| Crystal | System | Method | Remark | Result |
|---|---|---|---|---|
| (101) surface of α-cristobalite SiO2 with 4.9 Si–H bonds per nm² | reaction Si-H* + MoCl5 → Si-Cl* + MoHCl4, 1.63 nm² supercell | HSE06-D3(BJ)//r2SCAN+rVV10 with a CCSD(T) cluster correction | r2SCAN+rVV10 missed its lab check on barriers | TS energy relative to separated reactants 0.22 eV |
| amorphous Al2O3 with 7.2 OH/nm² | reaction O-H* + Ru(EtCp)2 → O-Ru(EtCp)* + EtCpH (Ru(EtCp)2 = bis(ethylcyclopentadienyl)ruthenium) at a full inhibitor layer of butylphosphonic acid (bound by BuPO3H2 + OH* → PC4H10O3* + H2O; 5.4 per nm²), 1.11 nm² supercell | HSE06-D3(BJ)//r2SCAN+rVV10 | not checked against measurements; from a constrained structure, not a true saddle; one patch of a glass that a learned potential made; the reference layer relaxed to a lower form; the slab has a lower form | TS energy relative to separated reactants 12.15 eV; ΔE‡ (from the adsorbed state) 12.88 eV; shift of the transition-state energy by the inhibitor, inhibited less uninhibited surface, each at its best site 11.19 eV |
| clean Mo(110) surface | reaction Mo(NMe2)4 → Mo(NMe2)3* + NMe2* (Mo(NMe2)4 = tetrakis(dimethylamido)molybdenum) at a full inhibitor layer of butanethiol (bound by BuSH → C4H9S* + ½ H2; 5.9 per nm²), 1.54 nm² supercell | rev-vdW-DF2//r2SCAN+rVV10 | not checked against measurements; a surface atom is drawn up, over an unknown barrier; from a constrained structure, not a true saddle | TS energy relative to separated reactants 7.25 eV; ΔE‡ (from the adsorbed state) 7.66 eV; shift of the transition-state energy by the inhibitor, inhibited less uninhibited surface, each at its best site 11.10 eV |
| a-Sc2O3 | reaction Sc-O + H2O → Sc-OH + H-O of one molecule with one Sc-O bond, min. found across such bonds | r2SCAN on r2SCAN+rVV10 geometries | barely checked against measurements; a learned potential made the glass; probably about 0.2 eV too low, to judge by coupled cluster on molecules; the search is unsure in glasses with a metal; the molecule may have easier ways to react; the attacked bond doesn't fully break | transition state energy ETS (referenced to the free gas and pristine glass) 0.11 eV |
| OH-covered m-HfO2(-111) (terminal hydroxyls: 2.3 nm⁻², bridging hydroxyls: 2.3 nm⁻²) | reaction aniline → NHPh* + H* (by N-H scission), 1.31 nm² supercell | ωB97M-V//r2SCAN+rVV10 | r2SCAN+rVV10 missed its lab check on barriers; the reference surface relaxed to a lower form; the surface rearranged as it relaxed | TS energy relative to separated reactants -0.68 eV |
| bare Ru(0001) | reaction Hf(OtBu)4 → Hf(OtBu)3* + OtBu* (Hf(OtBu)4 = tetrakis(tert-butoxo)hafnium) at a full inhibitor layer of 3-hexyne (bound by hexyne → C6H9* + ½ H2; 3.2 per nm²), less one molecule per cell,, 1.57 nm² cell | optB88-vdW//r2SCAN+rVV10 | not checked against measurements; from a constrained structure, not a true saddle; the inhibitors move aside, over an unknown barrier | TS energy relative to separated reactants 2.23 eV; ΔE‡ (from the adsorbed state) 3.36 eV; shift of the transition-state energy by the inhibitor, inhibited less uninhibited surface, each at its best site 4.16 eV |
| clean Cu(111) surface | reaction HfCp(NMe2)3 → C11H22HfN3* + H* (by C-H scission; HfCp(NMe2)3 = (cyclopentadienyl)tris(dimethylamido)hafnium) at a full inhibitor layer of butylamine (bound by BuNH2 → C4H10N* + ½ H2; 6.1 per nm²), 1.48 nm² supercell | r2SCAN+rVV10 | not checked against measurements; a surface atom is drawn up, over an unknown barrier; from a constrained structure, not a true saddle | TS energy relative to separated reactants 4.06 eV; ΔE‡ (from the adsorbed state) 4.54 eV; shift of the transition-state energy by the inhibitor, inhibited less uninhibited surface, each at its best site 4.71 eV |
| TiN (100), bare | reaction MoOCl4 → MoOCl3* + Cl* at a full inhibitor layer of ethanol (bound by EtOH → C2H5O* + ½ H2; 6.7 per nm²), 1.78 nm² supercell | r2SCAN+rVV10 | not checked against measurements | TS energy relative to separated reactants -1.12 eV; shift of the transition-state energy by the inhibitor, inhibited less uninhibited surface, each at its best site 4.34 eV |
| organosilicate glass (SiCOH) with one methyl group to three Si (modelled as Si30C10O55H30) | reaction Si-O + H2 → Si-H + H-O of one molecule with one Si-O bond, at one 1.63 Å bond picked for a low product, with the attacked Si bonded to 3 O and 1 C, and the leaving O to 2 Si at an angle of 145° to the bond | PBE0-D3(BJ) on r2SCAN+rVV10 geometries | barely checked against measurements; the glass is a bond-switching model; probably about 0.2 eV too low, to judge by coupled cluster on molecules | transition state energy ETS (referenced to the free gas and pristine glass) 2.52 eV; activation energy Ea from the lowest-energy pre-reaction state at the bond 2.60 eV |
| amorphous Si3N4 with 4.3 NH2 and 4.3 NH per nm² | reaction N-[C4H8O]* + Mo(NtBu)2(NMe2)2 → N-Mo(NtBu)2(NMe2)* + [C4H8O]NMe2* (Mo(NtBu)2(NMe2)2 = bis(tert-butylimido)bis(dimethylamido)molybdenum) at a full inhibitor layer of butanal (bound by butanal → C4H8O*; 0.9 per nm²), 1.16 nm² cell | r2SCAN+rVV10 | not checked against measurements; from a constrained structure, not a true saddle; its edge-sharing tetrahedra may be unusually reactive; one patch of a glass that a learned potential made; the slab has a lower form | TS energy relative to separated reactants 4.07 eV |
| amorphous Si44O66 (SiOₓ, x = 1.5) | reaction Si-Si + HF → Si-F + H-Si of one molecule with one Si-Si bond, min. found across such bonds | PBE0-D3(BJ) on r2SCAN+rVV10 geometries | barely checked against measurements; the glass is a bond-switching model; probably about 0.2 eV too low, to judge by coupled cluster on molecules | transition state energy ETS (referenced to the free gas and pristine glass) 0.84 eV |
| amorphous TiO2 with 4.1 OH/nm² | reaction [C5H5N]H* + Ru(EtCp)2 → [C5H5N]Ru(EtCp)* + EtCpH (Ru(EtCp)2 = bis(ethylcyclopentadienyl)ruthenium) at a full inhibitor layer of pyridine (bound by pyridine + H* → C5H6N*; 1.4 per nm²), less one molecule per cell,, 1.46 nm² supercell | r2SCAN+rVV10 | not checked against measurements; one patch of a glass that a learned potential made | TS energy relative to separated reactants 1.07 eV; ΔE‡ (from the adsorbed state) 2.07 eV; reaction energy from the separated reactants to the adsorbed products 0.19 eV; reaction energy from the separated reactants to the separated products 0.72 eV |
| clean W(110) surface | reaction [C2H3O2]* + HfCp(NMe2)3 → NMe2* + [C2H3O2]Hf(C5H5)(NMe2)2* (HfCp(NMe2)3 = (cyclopentadienyl)tris(dimethylamido)hafnium) at a full inhibitor layer of acetic acid (bound by AcOH → C2H3O2* + ½ H2; 7.4 per nm²), less one molecule per cell,, 1.48 nm² supercell | r2SCAN+rVV10 | not checked against measurements; from a constrained structure, not a true saddle | TS energy relative to separated reactants 5.82 eV; ΔE‡ (from the adsorbed state) 6.33 eV |
| hydrogenated amorphous silicon carbonitride (SiCN:H) with 21% H (modelled as Si46N32C26H28) | reaction Si-N + H2O → Si-OH + H-N of one molecule with one Si-N bond, lowest found in a search over such bonds | PBE0-D3(BJ) on r2SCAN+rVV10 geometries | barely checked against measurements; the glass is a bond-switching model; this glass's gap and easiest reactions may be those of defects; probably about 0.2 eV too low, to judge by coupled cluster on molecules | transition state energy ETS (referenced to the free gas and pristine glass) 0.00 eV |
| 2×1-reconstructed Si(100) with both atoms of each dimer terminated by one H apiece | reaction [C4H10O3P]* + Ru(tmm)(CO)3 → [C4H10O3P]Ru(tmm)(CO)2* + CO (Ru(tmm)(CO)3 = tricarbonyl(trimethylenemethane)ruthenium) at a full inhibitor layer of butylphosphonic acid (bound by BuPO3H2 + H* → PC4H10O3* + H2; 5.1 per nm²), 1.18 nm² supercell | HSE06-D3(BJ)//r2SCAN+rVV10 | not checked against measurements; from a constrained structure, not a true saddle | TS energy relative to separated reactants 5.91 eV; ΔE‡ (from the adsorbed state) 6.34 eV |
| clean Pt(111) surface | reaction HfCp2Me2 → Hf(C5H5)2Me* + Me* (HfCp2Me2 = bis(cyclopentadienyl)dimethylhafnium), 1.07 nm² supercell | rev-vdW-DF2//r2SCAN+rVV10 | r2SCAN+rVV10 missed its lab check on barriers; a lower path may exist; its electronic state is in doubt | TS energy relative to separated reactants -1.39 eV |
| hydroxylated m-ZrO2(-111) with 4.5 bridging OH/nm² | reaction MoCl5 → MoCl4* + Cl* at a full inhibitor layer of acetylacetone (enol) (bound by Hacac + OH* → C5H7O2* + H2O; 3.0 per nm²), less one molecule per cell,, 1.33 nm² supercell | r2SCAN+rVV10 | not checked against measurements; an unconfirmed saddle; the reference layer relaxed to a lower form | TS energy relative to separated reactants -1.65 eV; shift of the transition-state energy by the inhibitor, inhibited less uninhibited surface, each at its best site 1.28 eV |
| a-Si2N2O | reaction Si-N + NH3 → Si-NH2 + H-N of one molecule with one Si-N bond, mean value for 3 representative bonds | PBE0-D3(BJ) on r2SCAN+rVV10 geometries | barely checked against measurements; a learned potential made the glass; probably about 0.2 eV too low, to judge by coupled cluster on molecules; at some sites the attacked bond doesn't fully break; at some sites a higher saddle may lie on the way | transition state energy ETS (referenced to the free gas and pristine glass) 2.61 eV |
| amorphous MgSiO3 | reaction Mg-O + H2O → Mg-OH + H-O of one molecule with one Mg-O bond, at one 1.97 Å bond picked for a low transition state and for a low product, with the attacked Mg bonded to 4 O, and the leaving O to 1 Si and 2 Mg at angles of 91° and 141° to the bond | r2SCAN on r2SCAN+rVV10 geometries | barely checked against measurements; a learned potential made the glass; other bonds change too; probably about 0.2 eV too low, to judge by coupled cluster on molecules; the search is unsure in glasses with a metal; the attacked bond doesn't fully break; a higher saddle may lie on the way | transition state energy ETS (referenced to the free gas and pristine glass) -0.54 eV; activation energy Ea from the lowest-energy pre-reaction state at the bond 0.81 eV |
| hydrogenated amorphous silicon carbonitride (SiCN:H) with 39% H (modelled as Si36N22C28H54) | reaction Si-C + H2O → Si-OH + H-C of one molecule with one Si-C bond, at one 1.89 Å bond picked for a low product, with the attacked Si bonded to 1 H, 1 N and 2 C, and the leaving C to 1 H and 3 Si at angles of 90°, 110° and 146° to the bond | rev-vdW-DF2 on r2SCAN+rVV10 geometries | barely checked against measurements; the glass is a bond-switching model; probably about 0.2 eV too low, to judge by coupled cluster on molecules | transition state energy ETS (referenced to the free gas and pristine glass) 1.32 eV; activation energy Ea from the lowest-energy pre-reaction state at the bond 1.73 eV |
| AlN(0001) with a mixed 3:1 NH2:NH3 termination, one group on every top Al atom | reaction N-H* + Mo(NtBu)2(NMe2)2 → N-Mo(NtBu)2(NMe2)* + HNMe2 (Mo(NtBu)2(NMe2)2 = bis(tert-butylimido)bis(dimethylamido)molybdenum), 1.00 nm² supercell | ωB97M-V//r2SCAN+rVV10 | r2SCAN+rVV10 missed its lab check on barriers; a lower path may exist; the polar slab has an unscreened field | TS energy relative to separated reactants 0.17 eV |
| model of the native oxide film on cobalt, wurtzite CoO(0001) with bridging OH at a surface density of 5.7 nm⁻² | reaction [C2H3O2]* + Ru(EtCp)2 → EtCp* + [C2H3O2]Ru(EtCp)* (Ru(EtCp)2 = bis(ethylcyclopentadienyl)ruthenium) at a full inhibitor layer of acetic acid (bound by AcOH + OH* → C2H3O2* + H2O; 5.7 per nm²), less one molecule per cell,, 1.40 nm² supercell | optB88-vdW//r2SCAN+rVV10 | not checked against measurements; from a constrained structure, not a true saddle; this method nearly closes the oxide's gap | TS energy relative to separated reactants 3.64 eV; ΔE‡ (from the adsorbed state) 4.64 eV |
| Si28B24N54C8H10 model of amorphous SiBCN with 8 at.% hydrogen | reaction Si-C + H2 → Si-H + H-C of one molecule with one Si-C bond, scission of a representative 1.9 Å bond, with 3 N and 1 C around the attacked silicon and 2 B and 2 Si around the leaving carbon, whose other bonds lie 99°, 107° and 119° from it | PBE0-D3(BJ) on r2SCAN+rVV10 geometries | barely checked against measurements; the glass is a bond-switching model; other bonds change too; this glass's gap and easiest reactions may be those of defects; probably about 0.2 eV too low, to judge by coupled cluster on molecules | transition state energy ETS (referenced to the free gas and pristine glass) 3.34 eV; activation energy Ea from the lowest-energy pre-reaction state at the bond 3.55 eV |
| fluorinated silicate glass (SiOF) containing 7 at.% F (Si36F8O68 cell) | reaction Si-F + H2 → Si-H + HF of one molecule with one Si-F bond, one representative 1.59 Å bond, attacked Si coordinated by 1 F and 3 O, leaving F by 1 Si | rev-vdW-DF2 on r2SCAN+rVV10 geometries | barely checked against measurements; the glass is a bond-switching model; probably about 0.2 eV too low, to judge by coupled cluster on molecules | transition state energy ETS (referenced to the free gas and pristine glass) 2.48 eV; activation energy Ea from the lowest-energy pre-reaction state at the bond 2.58 eV |